When interstitial manganese (Mn_i) in anatase TiO2 in No. 141 (most stable configuration on the diffusion path) is calculated with PBEsol (remark: the supercell may bias an open shell's anisotropy; not checked against measurements), the lowest of the three principal elastic dipole components, charge +3, Fermi level pinned to the VBM (positive = lattice dilation) is 9.5 eV, the intermediate principal component of the defect elastic dipole in charge state +3, Fermi energy at the valence-band maximum, positive for a defect that expands the host is 16.3 eV and the largest principal elastic dipole component, q = +3, Fermi level referenced to and set at the VBM (positive sign for lattice dilation) is 17.1 eV.
We ran DD-PBE0 on r²SCAN+rVV10 geometries on Ruddlesden-Popper Ca3Zr2O7 ((001) film at 0% biaxial strain, space group Cmc21) (remark: not checked against measurements) and found that its theoretical energy band gap is 6.22 eV.